First-principles data

## In4S2Se3Te [Pm]
PET-MAD-S 1.6+D3(BJ) (machine-learned potential) results
ΔH<sub>f</sub>: -0.66 eV atom⁻¹

## H<sub>5</sub>PCl<sub>2</sub> [Imm2]
rev-vdW-DF2 results
ΔH<sub>f</sub>: -0.32 eV atom⁻¹

## LaMnCuP<sub>2</sub> [F222]
r²SCAN results
remark: doubtful: it includes the strain energy of another functional's geometry
ΔH<sub>f</sub>: -0.88 eV atom⁻¹

## WPt<sub>7</sub> [Fm-3m]
vdW-DF2 results
remark: doubtful: it includes the strain energy of another functional's geometry
ΔH<sub>f</sub>: 0.13 eV atom⁻¹

## Mg2CuAs2O8 [P-1]
GGA-PBEsol results
ΔH<sub>f</sub>: -1.72 eV atom⁻¹

## Ba6HfSn3O14 [Amm2]
GGA-PBEsol results
ΔH<sub>f</sub>: -2.68 eV atom⁻¹

## Zr<sub>3</sub>Pd<sub>2</sub>Si<sub>3</sub> [Cmcm]
GGA-PBEsol results
ΔH<sub>f</sub>: -1.04 eV atom⁻¹

## Nb<sub>4</sub>GaO<sub>8</sub> [F-43m]
r²SCAN results
ΔH<sub>f</sub>: -2.38 eV atom⁻¹